{"formula": "cubic RuCu2Ti", "sg": "F-43m", "xc": "r2SCAN", "min. optical phonon freq. at Γ (imag. as negative) [1/cm]": 161.3}
{"formula": "rhombohedral CsNbO3", "sg": "R3m", "xc": "HSE12", "min. optical phonon freq. at Γ (imag. as negative) [1/cm]": 151.7}
{"formula": "tetragonal Y2ZrP3", "sg": "I4/mmm", "xc": "PBEsol", "min. optical phonon freq. at Γ (imag. as negative) [1/cm]": 103.7}
{"formula": "tetragonal Ti4ZrC4", "sg": "I4/m", "xc": "MACE-MPA-0 (machine-learned potential)", "min. optical phonon freq. at Γ (imag. as negative) [1/cm]": 155.2}
{"formula": "tetragonal AuCu3Zn4", "sg": "P4/mmm", "case": "+4.5% [100]/[001] shear strain", "xc": "PET-OMat-S (machine-learned potential)", "min. optical phonon freq. at Γ (imag. as negative) [1/cm]": 70.82}
{"formula": "trigonal GaAl5SbAs5", "sg": "P3m1", "xc": "HSE06", "min. optical phonon freq. at Γ (imag. as negative) [1/cm]": 40.65}
{"formula": "trigonal ordered AlAs0.75Sb0.25", "sg": "P3m1", "case": "fixed Ga4As3Sb cell", "xc": "GFN1-xTB (tight binding)", "min. optical phonon freq. at Γ (imag. as negative) [1/cm]": 29.78}
{"formula": "tetragonal K2MgGeSe4", "sg": "I-42m", "case": "(110)-plane biaxial strain: +1.2%", "xc": "PBEsol", "min. optical phonon freq. at Γ (imag. as negative) [1/cm]": 76.69, "mean high-frequency relative permittivity": 5.427, "directionally averaged long-wavelength refractive index": 2.329}
{"formula": "NiAs-type ScTe", "case": "-1% [1-100] uniaxial strain", "xc": "LDA", "min. optical phonon freq. at Γ (imag. as negative) [1/cm]": 124.2}
{"formula": "MnCu4In", "sg": "F-43m", "xc": "r2SCAN", "min. optical phonon freq. at Γ (imag. as negative) [1/cm]": 88.11}
{"formula": "In3GaSe4", "sg": "R3m", "case": "-1.6% uniaxial strain along [11-20]", "xc": "rVV10", "min. optical phonon freq. at Γ (imag. as negative) [1/cm]": 17.45}
{"formula": "cubic WSe3", "sg": "Pm-3m", "case": "(001)-plane biaxial strain: +1.6%", "xc": "vdW-DF-cx", "remark": "doubtful", "min. optical phonon freq. at Γ (imag. as negative) [1/cm]": -80.65}
{"formula": "Ti4Cd3Hg", "sg": "I4/mmm", "xc": "r2SCAN", "min. optical phonon freq. at Γ (imag. as negative) [1/cm]": 70.35}
{"formula": "rhombohedral ordered GaP0.125As0.375Sb0.5", "sg": "R3m", "xc": "PET-MAD-S 1.6 (machine-learned potential)", "min. optical phonon freq. at Γ (imag. as negative) [1/cm]": 28.02, "direction-averaged lattice contribution to the thermal conductivity at 300 K [W m⁻¹ K⁻¹]": 16.79, "phonon thermal conductivity perpendicular to the c-axis at 300 K [W m⁻¹ K⁻¹]": 19.35, "c-axis lattice thermal conductivity at 300 K [W m⁻¹ K⁻¹]": 11.68, "mean κ_lat of the monoisotopic crystal at T = 300 K [W m⁻¹ K⁻¹]": 17.10}
{"formula": "tetragonal ZrNbMn2", "sg": "P4/mmm", "xc": "r2SCAN", "min. optical phonon freq. at Γ (imag. as negative) [1/cm]": 107.7}
{"formula": "tetragonal VMn2", "sg": "I4/mmm", "xc": "r2SCAN", "min. optical phonon freq. at Γ (imag. as negative) [1/cm]": 192.7}